DFT results

orthorhombic Ag3AsS4 (Pmn21, No. 31), (100)-oriented surface, 15.5 Å film
functional: BLYP+D3
valence band maximum below the vacuum level: 5.27 eV

Sb6SeTe8, sheet
functional: LAK
valence band maximum below the vacuum level: 4.96 eV

tetragonal MgRb2Cl2I2 (I4/mmm, No. 139), (100)-oriented surface, 10.2 Å film
functional: HSE06
valence band maximum below the vacuum level: 6.09 eV

Mg2Cd2ZnS5 (Imm2), (100) surface, 6.0 Å film
functional: HSE12s+SOC
valence band maximum below the vacuum level: 6.64 eV

monoclinic VMgI4 (P2/m, No. 10), 2D slab, 2 layers
functional: HISS
valence band maximum below the vacuum level: 7.15 eV

monoclinic MnPbBr4 (P2/m, No. 10), 2D slab, 3 layers
functional: LDA
valence band maximum below the vacuum level: 6.19 eV

orthorhombic CrSbS3 (Pnma, No. 62), (001)-oriented surface, 12.5 Å film
functional: HSE12
valence band maximum below the vacuum level: 6.02 eV

orthorhombic SrN6 (Fddd, No. 70), (010)-oriented surface, 8.6 Å film
functional: PBEsol
valence band maximum below the vacuum level: 5.57 eV

tetragonal AuCuRb2Cl6 (I4/mmm, No. 139), (100)-oriented surface, 14.0 Å film
functional: PBEsol
valence band maximum below the vacuum level: 5.98 eV

trigonal ordered In0.25Ga0.5Al0.25P (P3m1, No. 156), (11-20)-oriented surface, 5.9 Å film
functional: PBEsol
valence band maximum below the vacuum level: 5.65 eV

monoclinic ordered In0.2Al0.8As0.6Sb0.4 (C2, No. 5), (100)-oriented surface, 9.4 Å film
functional: MVS
valence band maximum below the vacuum level: 5.47 eV

orthorhombic WLa2N4 (Fddd, No. 70), (001)-oriented surface, 16.4 Å film
functional: HSE06
valence band maximum below the vacuum level: 5.57 eV